Computed values

compound  case  theory  remark  isotropic ¹³⁹La hyperfine coupling a [MHz]  axial ¹³⁹La hyperfine coupling b (A∥ = a + 2b) [MHz]
hexagonal La₂O₃  F_O–Hf_La pair, charge -1, spin 1/2, on the O site with 6 La at a mean 2.73 Å, about C1 symmetry, nucleus: La with 6 O at 2.35 to 2.91 Å and 1 F at 2.76 Å, with the most spin  DD-PBE0 on HSE06 geometries  the cell is far too small for this state; the isotropic part lacks core polarization  37.6  8.99